FeRuSc2Te6 (Pm) by r2SCAN+rVV10 → density ρ 6.54 g cm⁻³, energy relative to competing phases 62 meV/atom, cohesive energy (E_coh) 4.31 eV/atom, density of states at the Fermi level 0.10 per eV per atom
GeO6Si2 (P3_212) by r²SCAN → E_form -2.59 eV/atom
O5Rh2Zn (Imm2) by r²SCAN → E_form -1.01 eV/atom
Fe3GaSi2Ti3 (P-62m) by r²SCAN → modulus of rigidity 88 GPa, modulus of elasticity 220 GPa
Ga2Sn2Ti (Amm2) by r²SCAN → net magnetic moment μ 0.00 Bohr magnetons per atom
GeNb2O7 (P2_1/c) by r2SCAN+rVV10 → atomic volume 11.0 Å^3/atom
Ge5Nb (P2) by r²SCAN → calculated E_gap 0.00 eV
MoMnSb2 (P21/m) by r²SCAN → net magnetic moment μ 0.00 Bohr magnetons per atom
BiO5SiTi (P1) by r2SCAN+U+rVV10 → E_form -2.63 eV/atom
AlHfPt2 (Fm-3m) by r²SCAN → net magnetic moment μ 0.00 Bohr magnetons per atom
alpha-hexacelsian (barium aluminosilicate) by HSE06 → calculated min. direct gap 6.92 eV
CoGaNi6 (P4/mmm) by r²SCAN → modulus of rigidity 95 GPa, modulus of elasticity 249 GPa
BiO5Ru2 (Pnma) by r2SCAN+rVV10 → E_form -1.18 eV/atom
AlC3Hf2Mn2 (P6_3/mmc) by r²SCAN → maximum on-site magnetic moment 2.21 Bohr magnetons, Js 0.00 T, absolute DOS spin polarization at EF 0.00 %, ferromagnetic stabilization energy relative to the lowest competing magnetic order -34.5 meV per magnetic atom
NZr3(2-1-11) surface (P-31m) by r²SCAN → specific surface energy 1.79 J m-2
AlMg3N4Sc (P6_3mc) by r²SCAN → density ρ 3.26 g cm⁻³, cohesive energy (E_coh) 4.78 eV/atom